First-principles data

When Ca$_2$Mo$_3$O$_8$ (P$\bar{1}$) is calculated with r2SCAN+U, the mean Bader basin volume V$_{Bader}$ of Ca is 12.6 Å³, the mean Bader basin volume V$_{Bader}$ of Mo is 11.0 Å³ and the mean Bader basin volume V$_{Bader}$ of O is 14.5 Å³.

We ran r2SCAN on MgPd6In5 (Cmmm) and found that its unscreened Drude plasma energy is 7.27 eV, its smallest eigenvalue of the unscreened plasma frequency tensor is 7.14 eV, its lowest plasmon energy is 11.67 eV, its plasmonic quality factor −ε$_1$/ε$_2$ at 633 nm is 1.7, its solar-weighted absorptance of an optically thick sample is 27 % and its T$_{vis}$ of a 10 nm film is 58 %.

When MgHfZnIn (Pmmm) is calculated with r2SCAN, the density of electronic states at ε$_F$ is 0.32 per eV per atom.

We ran r2SCAN on CuCo5Sc2B2 (P4/mbm) and found that its cell volume per atom is 11.0 Å³ per atom.

We ran r2SCAN on VNiPd$_4$ (C2/m) and found that its magnetic moment at the V site is 1.74 Bohr magnetons and its magnetic moment at the Ni site is -0.71 Bohr magnetons.

We ran r2SCAN on Ca2Rh3Sb (R-3m) and found that its EFG V$_{zz}$ (Sb) is -6.74 ×10²¹ V/m², its quadrupole asymmetry parameter for antimony is 0.00, its unsigned quadrupole coupling constant (QCC) of Sb is 88.5 MHz and its highest Sb NQR frequency is 26.6 MHz.

When C$_8$H$_{16}$N$_2$O$_2$S$_2$ (P2$_1$/c) is calculated with r2SCAN+rVV10, the electron density-of-states effective mass is 5.8 m_0, the conduction-band effective DOS at 300 K is 3.5e+20 cm⁻³, the energy separation to the next conduction band is 0.00 eV, the hole eff. mass is 8.6 m_0, the DOS effective mass m*$_{DOS}$ (holes) is 10 m_0 and the valence-band effective DOS at 300 K is 8.3e+20 cm⁻³.

When LiRh$_2$Zn$_3$ (Cmmm) is calculated with r2SCAN, the EFG V$_{zz}$ (Li) is 0.23 ×10²¹ V/m², the quadrupole asymmetry parameter for lithium is 0.12, the unsigned quadrupole coupling constant (QCC) of Li is 0.220 MHz, the highest Li NQR frequency is 0.110 MHz, the EFG V$_{zz}$ (Rh) is -3.21 ×10²¹ V/m² and the quadrupole asymmetry parameter for rhodium is 0.14.